Calculations on 3C-SiC with PET-MAD-S 1.6+D3(BJ) (machine-learned potential) yield a relative energy E_rel (reference: R3m structure) of -2.53 meV per atom.
With DFT (r2SCAN), we obtain for tetragonal PbTiO3 (remark: doubtful: it includes the strain energy of another functional's geometry) a relative energy E_rel (reference: R3m structure) of -4.53 meV per atom.
Calculations on KNbO3 [C2/m, #12] with vdW-DF-C09 (remark: doubtful: it includes the strain energy of another functional's geometry) yield a relative energy E_rel (reference: R3m structure) of 137.7 meV per atom.
With SevenNet-0 (machine-learned potential), we obtain for ReTe2 [P-3m1, #164] (remark: doubtful: it includes the strain energy of another functional's geometry) a relative energy E_rel (reference: R3m structure) of -33.25 meV per atom.
With PET-MAD-S 1.6+D3(BJ) (machine-learned potential), we obtain for ZnGeN2 [P21/c, #14] a relative energy E_rel (reference: R3m structure) of -99.81 meV per atom.
With MACE-MPA-0+D3(BJ) (machine-learned potential), we obtain for MgZnO2 [P3m1] a relative energy E_rel (reference: R3m structure) of -17.18 meV per atom.
With DFT (PBEsol), we obtain for LiSbS2 [I41/amd, #141] a relative energy E_rel (reference: R3m structure) of -158.7 meV per atom.
With DFT (LDA), we obtain for ordered Mg0.5Cd0.5Te [I-42d, #122] (remark: doubtful: it includes the strain energy of another functional's geometry) a relative energy E_rel (reference: R3m structure) of 3.02 meV per atom.
Calculations on beta-InSe [P63/mmc] with DFT (r2SCAN) (remark: doubtful: it includes the strain energy of another functional's geometry) yield a relative energy E_rel (reference: R3m structure) of -1.25 meV per atom.
Calculations on 4H-ZnS (P63mc before relaxation) with DFT (PBEsol) yield a relative energy E_rel (reference: R3m structure) of 0.47 meV per atom.
With DFT (PBE), we obtain for LiNbO3 [Pm-3m] a relative energy E_rel (reference: R3m structure) of 86.83 meV per atom.
With PET-OMAD-S (machine-learned potential), we obtain for GeSe [F-43m, #216] a relative energy E_rel (reference: R3m structure) of 325.4 meV per atom.